With DFT-r2SCAN, we obtain for the (10-10) surface of Nb4TiTe8 in P63/mmc a surface energy of 0.46 J/m2.
With DFT-r2SCAN, we obtain for delafossite ScAgO2 in R-3m a density of 5.57 g/cm³, an energy above competing phases of -32 meV/atom and a cohesive energy of 5.64 eV/atom.
With r2SCANh, we obtain for Ti2GaSbO8 in Immm a net moment of 0.00 μB/atom.
With DFT-r2SCAN, we obtain for the (021) surface of SnInNaO4 in P21/c a surface energy of 1.27 J/m2.
Calculations on Hg2Ag2GeO5 in C2 with r2SCAN+rVV10 yield a density of 8.42 g/cm³, an energy above competing phases of 128 meV/atom and a cohesive energy of 3.29 eV/atom.
With DFT-PBEsol, we obtain for V5Ba2As5 in I4/m an energy of formation of -0.62 eV/atom.
Calculations on Co2NaN2 in P-3m1 with DFT-r2SCAN yield a calculated band gap of 0.00 eV.
Calculations on Os2Na3Sb5 in R-3m with DFT-r2SCAN yield a volume of 25.3 Å³/atom.
With r2SCAN+U, we obtain for ThScMnO5 in I4mm (remark: the magnetic order is undecided) a net moment of 0.50 μB/atom.
With DFT (LDA), we obtain for Mn2CrNb3Ge3 in Amm2 an energy of formation of -0.36 eV/atom.
Calculations on MgSe2 in R-3m with r2SCAN+rVV10 yield an energy of formation of -0.87 eV/atom.
With DFT-r2SCAN, we obtain for Ga2Ni2Cr in Pm a largest atomic moment of 2.66 μB, a magnetisation of 0.00 T and a size of the spin polarisation at Fermi level of 4 %.
With DFT-r2SCAN, we obtain for the (011) surface of MnCaO3 in Cmcm a surface energy of 1.39 J/m2.
With DFT-r2SCAN, we obtain for CuRuO3 in Imm2 a net moment of 0.30 μB/atom.
Calculations on MgTeO4 in P21/c with r2SCAN+rVV10 yield a net moment of 0.00 μB/atom.
Calculations on Sc2PtS4 in P-1 with r2SCAN+rVV10 yield a density of 4.85 g/cm³, an energy above competing phases of 68 meV/atom and a cohesive energy of 5.50 eV/atom.